According to r2SCAN+rVV10, the etch step F2(g) → F (on a further Ge and a further Si) + F (on the site's neighbour Si), with the surface's Ge-Si parted (the first reaction of F2 near the Ge-Si dimer bond of (*Ge)(*Si)(*SiF)GeF) on F-terminated Si₀.₅Ge₀.₅(100)-(2×1) with one F per dimer atom (at a site with one Ge that starts bonded to F at 1.75, Si at 2.40, Si at 2.47 and Ge at 2.44 Å, 1.22 nm² cell) (remark: one random arrangement of the alloy; the saddle may be that of another motion) has a ZPE correction to the activation energy from the adsorbed state of -0.01 eV and a ZPE correction to the transition-state energy relative to the separated reactants of 0.01 eV.
According to r2SCAN+rVV10, the etch step *GaBr2 + HBr(g) → *GaBr2-Br + H (on 1 As), where Br is shared with In (HBr splitting its H-Br bond; once the site has reacted with 2 HBr) on adsorbate-free In₀.₅Ga₀.₅As(110) (1.46 nm² cell) (remark: the alloy is an ordered stand-in; the molecule first splits at other atoms) has a zero-point correction to the activation barrier (from an intermediate) of -0.02 eV and a ZPE correction to the transition-state energy relative to the separated reactants of -0.05 eV.
According to r2SCAN+rVV10, the reaction O-InMe2* → O-In(CH2)* + CH4 (hydrogen transfer between ligands; following O-H* + InMe3 → O-InMe2* + CH4; the grafted In is bonded to one O and one OH of the surface) on hydroxylated bixbyite In₂O₃(111) surface with a bridging OH density of 3.4 nm⁻² (1.78 nm² cell) (remark: charge probably enters the slab's conduction band, so it's sensitive to the k-mesh and method) has a ZPE correction to the barrier of -0.19 eV and a change in zero-point energy on reaction to the separated products of -0.12 eV.
At the r2SCAN+rVV10 level, the ligand transfer Cl* + Hhfac → hfac* + HCl, which hands hfac to the added Co atom (originally bonded to 4 Cl) on (101̄4) CoCl₂ with one additional CoCl₂ unit (1.49 nm² cell) shows a zero-point correction to the activation barrier from the adsorbed state of -0.17 eV, a zero-point energy correction to the transition-state energy, relative to the separated reactants of -0.13 eV, a ΔZPE of adsorption before reaction of 0.04 eV and a difference in zero-point vibrational energy between the separated products and the separated reactants of -0.12 eV.
According to r2SCAN+rVV10, the etch step CF4(g) → CF2 (on 1 N) + 2 F (each on 1 Si), with the surface's Si-N formed (CF4 breaking its C-F bond) on clean β-Si₃N₄(0001) (1.50 nm² cell) (remark: the surface is metastable, as it has a lower form) has a zero-point correction to the activation barrier from the adsorbed state of -0.06 eV, a zero-point energy correction to the transition-state energy, relative to the separated reactants of -0.03 eV, a ΔZPE of adsorption before reaction of 0.03 eV and a ZPE correction to the reaction energy (separated reactants → product) of 0.04 eV.
At the r2SCAN+rVV10 level, the etch step (*Ge)(*GeF)2GeF + H2O(g) → (*Ge)(*GeF)GeF(OH) + *GeHF (H2O breaking the Ge-Ge chain bond) on Ge(110), with one F on each top Ge atom (1.36 nm² cell) shows a ZPE correction to the activation energy from the adsorbed state of -0.16 eV, a ZPE correction to the transition-state energy relative to the separated reactants of -0.06 eV, a ΔZPE for reactant adsorption of 0.11 eV and a zero-point energy correction to the reaction energy relative to the separated reactants of 0.02 eV.
At the r2SCAN+rVV10 level, the ligand transfer F* + Al(CH3)3 → CH3* + AlF(CH3)2, which hands CH3 to a top Al atom (originally bonded to 2 O and 2 F; already with 1 CH3 in place of as many F) on fluorine-passivated α-Al₂O₃(0001) with 10.2 fluorine atoms per nm² (1.37 nm² cell) (remark: the saddle may be that of another motion; the starting surface has a lower form) shows a zero-point correction to the activation barrier from the adsorbed state of 0.01 eV and a zero-point energy correction to the transition-state energy, relative to the separated reactants of 0.03 eV.
According to r2SCAN+rVV10, the reaction Ga(CH3)3(g) → Ga(CH3)2* + CH3* (dissociative adsorption; Ga(CH3)2 goes to the Sb atom and CH3 to the In atom) at two bonded surface atoms (bare In and bare Sb) on InSb(110) surface without adsorbates (1.80 nm² cell) has a zero-point energy correction to the activation energy from the adsorbed state of 0.01 eV, a zero-point energy correction to the transition-state energy relative to the separated reactants of 0.04 eV, a zero-point correction to E_ads before reaction of 0.04 eV and a ZPE correction to the reaction energy, separated reactants → product of 0.03 eV.
At the r2SCAN+rVV10 level, the ligand transfer F* + Zn(CH3)2 → CH3* + ZnF(CH3), which hands CH3 to a top Zr atom (originally bonded to 6 F) on ZrF₄(1̄11) in the β phase (1.80 nm² cell) shows a zero-point correction to the activation barrier from the adsorbed state of 0.00 eV, a zero-point energy correction to the transition-state energy, relative to the separated reactants of 0.04 eV, a ΔZPE of adsorption before reaction of 0.03 eV and a difference in zero-point vibrational energy between the separated products and the separated reactants of -0.03 eV.
According to r2SCAN+rVV10, the reaction C2H5* + H* → C2H6(g) (recombinative desorption) at the two atoms of one dimer (Ga-C2H5 and P-H) on otherwise adsorbate-free GaP(001)-2×4 with cation–anion mixed dimers (2.36 nm² cell) (remark: the surface rearranged as it relaxed) has a zero-point energy correction to the activation energy of -0.08 eV and a change in zero-point energy on reaction to the separated products of 0.06 eV.
According to r2SCAN+rVV10, the reaction O-H* + (O)2Zr(NEtMe)2* → (O)3Zr(NEtMe)* + HNEtMe (later ligand exchange; following O-H* + Zr(NEtMe)4 → O-Zr(NEtMe)3* + HNEtMe and then O-H* + O-Zr(NEtMe)3* → (O)2Zr(NEtMe)2* + HNEtMe; the grafted Zr is bonded to four O of the surface) on hydroxylated m-ZrO₂(1̄11) surface with 4.5 nm⁻² of bridging OH (1.33 nm² cell) has a zero-point correction to the activation barrier (from an intermediate) of -0.09 eV.
At the r2SCAN+rVV10 level, the etch step (*Si)CH3 + H(g) → *Si• + CH4(g) (H• breaking the last C-Si back bond, from the C side; once the site has reacted with 2 H2) on 4H-SiC(000-1), with one H on each top C atom (0.98 nm² cell) (remark: on the hexagonally stacked one of this polytype's two terraces) shows a ZPE correction to the activation energy from the adsorbed state of 0.03 eV, a ZPE correction to the transition-state energy relative to the separated reactants of 0.05 eV and a ΔZPE for reactant adsorption of 0.02 eV.